a-Zr55B20Cu14Si11 | r2SCAN (remark: a learned potential made the glass; the density missed its lab check) | mean coordination by solid-angle shells: 11.410 | mean bond length by solid-angle shells: 2.876 Å
La2PtGa7 (P4mm, No. 99) | r2SCAN | electric field gradient (EFG) Vzz at platinum nuclei: -0.92 ×10²¹ V/m² | Pt-site field-gradient asymmetry parameter: 0.00
InIrSe3 (C2/m, No. 12), 193Ir nuclear gamma resonance (NGR) spectrum | r2SCAN+rVV10 | electric quadrupole splitting at the iridium nucleus: -1.97 mm/s | electric field gradient (EFG) Vzz at iridium nuclei: -11.9 ×10²¹ V/m² | Ir-site field-gradient asymmetry parameter: 0.67
Cr2ZrO7 (Pnnm, No. 58) | r2SCAN | TC: 29 K
AuF4 (Fdd2) | r2SCAN | RMS atomic displacement (Au, a axis, 298 K): 0.107 Å | root-mean-square displacement of gold atoms along b at 298 K: 0.101 Å | rms vibrational amplitude of gold in the c direction at 298 K: 0.129 Å | RMS atomic displacement (F, a axis, 298 K): 0.160 Å | root-mean-square displacement of fluorine atoms along b at 298 K: 0.157 Å | rms vibrational amplitude of fluorine in the c direction at 298 K: 0.153 Å
In0.625Al0.375As0.4375P0.5625–In0.3125Al0.6875As0.3125P0.6875 heterointerface grown on GaAs(110) | HSE06 + SOC | conduction band offset of the second layer with respect to the first layer: 0.029 eV
ordered W0.75Mo0.25Se2 (P-6m2, No. 187), hole transport | HSE06 + SOC | largest ratio of power factor to scattering time at room temperature: 8.5 ×10¹⁰ W/(m K² s) | largest ratio of power factor to scattering time at 600 K: 20 ×10¹⁰ W/(m K² s) | largest ratio of power factor to scattering time at 900 K: 31 ×10¹⁰ W/(m K² s)
trigonal Te (P3121), interstitial Li | HSE06 | (1+/0) CTL above the VBM: 0.60 eV
ordered Mg0.5Hg0.5Te (Pmn21, No. 31) | r2SCAN+rVV10 | electric field gradient (EFG) Vzz at mercury nuclei: -1.65 ×10²¹ V/m² | Hg-site field-gradient asymmetry parameter: 0.66
MgSb4Te7 (P-3m1, No. 164), hole transport | r2SCAN + SOC (remark: The undoped crystal's own electrons and holes change the coefficient by 10 μV/K or more up to 10¹⁸ per cm³ at 300 K, up to 10¹⁹ at 600 K and up to 10²⁰ at 900 K, and the second set's often at heavier doping and lower temperature too. Those values, of which some even have their sign reversed, hang on the gap, and on giving electrons and holes the same relaxation time. r2SCAN can close a real gap. HSE06 gives these bands a gap of 0.12 eV) | largest ratio of power factor to scattering time at room temperature: 2.7 ×10¹⁰ W/(m K² s) | largest ratio of power factor to scattering time at 600 K: 7.5 ×10¹⁰ W/(m K² s) | largest ratio of power factor to scattering time at 900 K: 19 ×10¹⁰ W/(m K² s)
tetragonal LaNbO4, W on the Nb site | r2SCAN with HSE06 band edges | number of unpaired electrons (q = -1): 2
HfFeCoSn (F-43m, No. 216) | r2SCAN + SOC | magnetocrystalline anisotropy constant: 0.040 MJ/m³ | magnetic anisotropy energy (MAE): 0.0076 meV per magnetic atom